Simulation summary

* InGa4P2As3 in R3m: DFT-PBEsol average electron effective mass 0.04 m_0
* CrMoN2 in Pmm2: SevenNet-0 (machine-learned potential) V/N 9.4 Å^3/atom